Simulation summary

1. Ba$_{2}$CoBr$_{6}$ (P2$_{1}$/c): r2SCAN+U+rVV10 hole effective mass at 17 degrees from the crystallographic a direction 13 m0, hole effective mass m$_{h}$* at 17° from the (001) normal 17 m0, m$_{h}$* along b 35 m0